DFT results

Compound; Space group; Case; experimental value; Theory; Theoretical band gap [eV]
Al2 As1 N1; P3m1; constrained to the Al2NP lattice; -; PBE+D4; 0.00
La2 Mg1 O4; I4/mmm; +2.4% strain along [110], no Poisson relaxation; -; PBE+rVV10L; 2.49
ordered In0.5Al0.5P; P-4m2; uniaxial strain ε = +1% along [001]; In0.5Al0.5P (alloy, F-43m): smallest direct gap 2.61 eV (film, 6e+17 carriers per cm³, p-type cladding layer in laser structure, photoreflectance); GW (G0W0 from PBEsol); 2.13
Ba1 Ca1 O6 Ti2; Amm2; -; -; SCAN; 2.51
Hg4 Mg1 Se1 Te4; I-4; uniaxial strain ε = +1.5% along [110]; -; r2SCANh; 0.47
ordered MgS0.8Se0.2; R3m; -; -; DFT-PBE; 2.61
I6 Li1 Sb1 Tl2; Fm-3m; constrained to the Cs2LiSbI6 lattice; -; DFT-PBEsol; 1.70
CdMnSSe; P3m1; spins alternating (10-10) planes; -; DFT-HSE06; 2.15